First-principles data

NbNiSi3 in Cmmm, No. 65, -1.6% [001] uniaxial strain by HISS → N(E) within ~0.2 eV of EF 0.392 states/eV per atom, E(ε) − E(0) 2.758 meV/atom, applied uniaxial stress (σ > 0 for tension) -3.824 GPa